Simulation summary

PBEsol ΔSCF on r2SCAN+rVV10 geometries gives a C atom (in CH3O; bonded to 3 H and O) of reacted SiPh(OMe)3 (split into C8H11O2Si (on O) and CH3O (on Si)) on dehydrated a-SiO2 (strained, exposed Si sites, 1.4 free OH nm⁻²) (0.69 nm⁻² coverage) (remark: its lab check passed, but had no case like this; one small patch, and a learned potential made the glass; the surface is metastable, as it has a lower form; other products may be lower) a core-level C 1s binding energy (from the vacuum level of the adsorbate-free surface, calibrated to one measured line) of 291.49 eV.

r2SCAN ΔSCF on r2SCAN+rVV10 geometries predicts that a C atom (in C2H6Si; bonded to 3 H and Si, and to Mo of the surface) of the adsorbed product of the step SiMe3* → SiMe2* + Me* (earlier: SiMe3(NMe2) dissociates at its bond to NMe2) on clean Mo(110) (0.89 nm⁻² coverage) (remark: its lab check passed, but had no case like this; the product may have lower forms) has a core-level C 1s binding energy (from the Fermi level, calibrated to one measured line) of 283.98 eV.

r2SCAN ΔSCF on r2SCAN+rVV10 geometries predicts that a C atom (bonded to 3 H and F) of intact adsorbed CH3F on amorphous Al2O3 with 7.2 OH per nm² (coverage 0.90 per nm²) (remark: its lab check passed, but had no case like this; one small patch, and a learned potential made the glass; the surface is metastable, as it has a lower form; less sure, as electrons probably drifted into a level that the hole pulls down) has a core-level C 1s binding energy (from the vacuum level of the adsorbate-free surface, calibrated to one measured line) of 293.25 eV.

RPBE ΔSCF on r2SCAN+rVV10 geometries predicts that a C atom (bonded to 2 H and 2 C; one of 2 alike) of intact adsorbed BuNH2 on clean Ru(0001) (0.99 nm⁻² coverage) (remark: its lab check passed, but had no case like this) has a core-level C 1s binding energy (from the Fermi level, calibrated to one measured line) of 284.80 eV.

HSE06 ΔSCF on r2SCAN+rVV10 geometries gives a C atom (bonded to 3 H and Al, and to Hf of the surface) of intact adsorbed AlMe2(OiPr) on surface-hydroxylated m-HfO2(-111) (2.3 OH_t and 2.3 OH_br per nm²) (0.76 nm⁻² coverage) (remark: its lab check passed, but had no case like this) a core-level C 1s binding energy (from the vacuum level of the adsorbate-free surface, calibrated to one measured line) of 288.16 eV.

PBEsol ΔSCF on r2SCAN+rVV10 geometries predicts that a C atom (in C6MoO6; bonded to O and Mo; 2.2 Å above the adsorbate-free surface's top heavy atom; one of 4 alike) of reacted Mo(CO)6 (turned into C6H2MoNO6 (with NH2 from the slab, on Si)) on a-Si3N4 surface at coverages of 4.3 nm⁻² for NH2 and 4.3 nm⁻² for NH (0.86 nm⁻² coverage) (remark: its lab check passed, but had no case like this; one small patch, and a learned potential made the glass; the surface is metastable, as it has a lower form; other products may be lower) has a core-level C 1s binding energy (from the vacuum level of the adsorbate-free surface, calibrated to one measured line) of 290.74 eV.

RPBE ΔSCF on r2SCAN+rVV10 geometries predicts that a C atom (in CO; bonded to O, and to Ir of the surface; one of 2 alike) of the adsorbed product of the step W(CO)5* → W(CO)4* + CO* (earlier: W(CO)6 dissociates at its bond to CO) on clean Ir(111) (0.98 nm⁻² coverage) (remark: its lab check passed, but had no case like this; the product may have lower forms) has a core-level C 1s binding energy (from the Fermi level, calibrated to one measured line) of 285.95 eV.

RPBE ΔSCF on r2SCAN+rVV10 geometries predicts that a C atom (bonded to 2 F, and to Si and Co of the surface) of intact adsorbed CF2 on bare CoSi2(111), ending in a Si-Co-Si trilayer (coverage 0.91 per nm²) (remark: its lab check passed, but had no case like this; at best metastable, as a reacted form is lower) has a core-level C 1s binding energy (from the Fermi level, calibrated to one measured line) of 286.55 eV.